{"compound": "rutile SnO2", "space_group": "P42/mnm", "system": "In on Sn's site next to In on Sn's site, charge -1, spin 1/2, about Cs symmetry, nucleus: Sn with 6 O at 2.04 to 2.07 Å, 4.89 Å from the atom with the most spin, mean of 2 alike", "method": "PBEsol on HSE06 geometries", "∫(ρ↑ − ρ↓) dV over the atom's Voronoi cell [electrons]": -0.001}
{"compound": "clean (10-10) facet of AlN", "system": "ordered monolayer of the thiol C7H8S (R-SH → RS* + H*, R = benzyl, H* on a surface anion)", "method": "r2SCAN+rVV10 on rev-vdW-DF2 geometries", "remark": "this kind of calculation missed its lab check", "SAM packing density with the lowest energy per adsorbate (2.59 vs 3.24 vs 4.32) [molecules/nm²]": 2.59}
{"compound": "Cl substituting for Cu at the Σ5 (210)[001] symmetric tilt grain boundary in fcc Cu", "system": "one Cl atom per 0.14 nm² of boundary, pulled along its normal at 0 K with the lateral lattice held, 30-site bicrystal 3.6 Å across at its narrowest with boundaries 12 Å apart, strain counted from the clean bicrystal's length", "method": "DFT-r2SCAN", "remark": "a rearranged structure's, as it gave way in part first, so it may depend much on the loading steps", "distance between the Cl-Cu neighbours that the load stretches most (at the highest stress) [Å]": 5.07, "largest free-volume sphere radius at peak stress, measured to the nearest nucleus [Å]": 2.6, "maximum relative lateral slip of neighbor atoms at the stress maximum [Å]": 2.3}
{"compound": "bimolecular gas-phase exchange SiF₄ + BBr₃ → SiBrF₃ + BBr₂F", "method": "transition-state theory with Eckart tunneling on ωB97M-V//ωB97X-D3(BJ)", "remark": "not checked against measurements", "log10(k∞/cm³ molecule⁻¹ s⁻¹) at 100 °C": -29.8, "log10(k∞/cm³ molecule⁻¹ s⁻¹) at 200 °C": -26.5, "log10(k∞/cm³ molecule⁻¹ s⁻¹) at 300 °C": -24.3, "log10(k∞/cm³ molecule⁻¹ s⁻¹) at 400 °C": -22.8}
{"compound": "CHCCHCC adsorbed on Al/Co-terminated CoAl(110) precovered with 5.5 AlCl per nm²", "system": "0.91 nm² cell", "method": "rev-vdW-DF2", "remark": "an adsorbed state may be short-lived", "smallest bond length between C of the adsorbate and Co of the surface [Å]": 1.93, "smallest bond length between C of the adsorbate and Al of the surface [Å]": 2.07, "maximum C-C bond length within the adsorbate [Å]": 1.45, "d_max(C-H) within the adsorbate [Å]": 1.10}
{"compound": "interstitial H near the interface of amorphous Al2O3 on ZnO(11-20)", "system": "d = 2.3 Å from interface 1 into ZnO, 1 O bond(s) for q = +1, 2 Zn bond(s) for q = -1", "method": "TASK", "remark": "one site in one model; shallow levels aren't counted", "equilibrium defect charge state across the full band gap of ZnO [e]": 1}
{"compound": "NH/TiN(111) (1 ML, bulk-continuation N sites)", "system": "Cl atom (no bond to the surface; accepting 3 H bonds from N) of reacted HCl (split into Cl (with no bond to the surface) and H (on N)), areal coverage of 1.08 per square nanometer", "method": "r2SCAN ΔSCF on r2SCAN+rVV10 geometries", "remark": "not checked against measurements; an idealized termination; other products may be lower", "Cl 2p3/2 binding energy shift relative to Cl bonded to H in gas-phase HCl (work function of the adsorbate-free surface added) [eV]": -7.93, "Cl 2p3/2 BE shift, initial-state part (adsorbate-free surface WF added, reference: Cl bonded to H in gas-phase HCl) [eV]": -4.69, "electronic relaxation part of the work-function-corrected chlorine 2p3/2 XPS shift vs. Cl attached to H in HCl vapour (Φ of the adsorbate-free surface added) [eV]": -3.24}
{"compound": "monoclinic Ga₂O₃", "system": "(Oᵢ–Zr_Ga) defect complex, global-minimum configuration found for each charge state", "method": "DFT-r2SCAN", "remark": "not checked against measurements", "trace of the relaxation volume tensor for q = -1, EF at the VBM [Å³]": 19.3, "relaxation volume ΔV_rel of the -1 charge state, Fermi energy at the conduction band edge [Å³]": 12.0, "change in formation energy per unit tensile biaxial strain in the (001) plane for charge state -1 with the Fermi level at the valence band maximum [meV/%]": -314, "first derivative of the defect formation energy with respect to tensile strain, [100] uniaxial stress, q = -1, Fermi level pinned at the top of the valence band [meV/%]": -57}
{"compound": "CH₂CHCH₂ on nickel-terminated δ-Ni₂Si(100) (axes b < a < c) with a pre-existing chlorine coverage of 1.9 atoms per nm²", "system": "surface cell area 1.05 nm²", "method": "rev-vdW-DF2", "remark": "this method missed its lab check on clean surfaces", "formation energy (reference species: CH₄(g), H₂(g)) [eV]": 2.03, "E_ads − E_ads(clean surface), positive if weaker [eV]": 0.09}
{"compound": "reaction Cu(P(CH3)3)(Cp)* → Cu(Cp)* + P(CH3)3* on Al-terminated θ-CuAl2(001) precovered with 3.3 (Cp) per nm²", "system": "surface cell area 1.83 nm²", "method": "r2SCAN+rVV10//rev-vdW-DF2", "remark": "the same calculation in rev-vdW-DF2 missed its lab check on clean surfaces' barriers; the barrier may be far too high, as the path may not begin at the reactant's lowest pose; the layer rearranges into a higher form than its reference, and a lower one may exist; the search may have missed a lower arrangement of the layer", "Ea from the adsorbed reactant [eV]": 1.33, "saddle-point energy with respect to the gaseous reactant [eV]": 0.62}
{"compound": "decomposition of chemisorbed or physisorbed CH₂N to surface-bound HCN and H on Al/Ru-terminated RuAl(110)", "method": "harmonic transition-state theory on optB88-vdW//rev-vdW-DF2", "remark": "the same calculation in rev-vdW-DF2 missed its lab check on barriers", "log10 of the rate constant of the forward reaction in s⁻¹ at 200 °C": 5.1, "log10 of the rate constant of the forward reaction in s⁻¹ at 300 °C": 6.5, "log10 of the rate constant of the forward reaction in s⁻¹ at 400 °C": 7.5, "log10 of the reverse rate constant in s⁻¹ at 300 °C, per site at unit coverages": 3.6}
{"compound": "monoclinic HfO₂", "system": "(Si_Hf–Ca_Hf) defect complex, charge -1, spin 1/2, about C1 symmetry, nucleus: Hf with 7 O at 2.05 to 2.23 Å, 3.1 Å from the atom with the most spin", "method": "DFT-HSE06", "remark": "this charge is never the stable one", "∫(ρ↑ − ρ↓) dV over the atom's Voronoi cell [electrons]": -0.005, "d-projected spin magnetization within the atom's PAW sphere [electrons]": -0.004}
{"compound": "*RuF₅ → *RuF₄ + *F on Ru(0001) predosed with oxygen to 9.8 atoms nm⁻²", "system": "surface cell area 1.02 nm²", "method": "RPBE//rev-vdW-DF2", "remark": "it binds differently on the clean surface", "TS energy shift, covered minus clean surface, gas-referenced [eV]": 3.41}
{"compound": "aqueous-phase attack of the H₂F₃⁻ ion that cleaves the Si–N bond of Si(NH₂)(OH)₂-NH₂ (a cluster representing silicon nitride)", "system": "3 additional explicit water molecules, 1 M etchant, associative mechanism", "method": "LC-ωPBE-D3(BJ)/SMD//B3LYP-D4", "remark": "this method missed its lab check; the change with temperature is unreliable; ωB97M-V's Si-N barriers are far below those from measured etch rates", "common logarithm of the transition-state theory (TST) rate per bond per second in 1 molar etchant at 80 °C": 7.4}
{"compound": "added carbon atom in amorphous Ta₅₀Si₂₀N₃₀", "system": "in one cell, at the highest saddle of the easiest endless path, with nearby atoms Ta 1.98, Si 1.99, Ta 2.05, Ta 2.23 Å away, without zero-point energy", "method": "PBEsol on rescaled r2SCAN geometries", "remark": "not checked against measurements; for H in metallic glasses such barriers are mostly above the measured ones; a learned potential made the glass", "activation energy for carbon permeation per atom, relative to diamond [eV]": 1.91, "diffusion activation energy [eV]": 2.64}
{"compound": "CH₃C(CH₂)NH₂ on the Ni/Si-terminated NiSi(010) surface (b < a < c setting)", "method": "rev-vdW-DF2", "remark": "this method missed its lab check on binding energies", "ΔG_ads (harmonic approximation, 200 °C, 10 Pa) [eV]": -0.91, "ΔG_ads (harmonic approximation, 300 °C, 10 Pa) [eV]": -0.60, "ΔG_ads (harmonic approximation, 400 °C, 10 Pa) [eV]": -0.30}